Compound, Space group, Case, Method, Remark, Result
Mg2GeSiN4, "Pmn2_1, orthorhombic", missing Ge atom (v_Ge), r2SCAN with HSE06 band edges, -, unpaired electrons (charge -2) 2; unpaired electrons (charge -3) 1; unpaired electrons (charge -4) 0.00
Dy2OS2, "Pnma, orthorhombic", "substitutional N on the S site (N_S), Wyckoff 4c, x = 0.4, y = 0.25, z = 0.01", r2SCAN with HSE06 band edges, further charges may be stable, unpaired electrons (charge 0) 1; unpaired electrons (charge -1) 0.00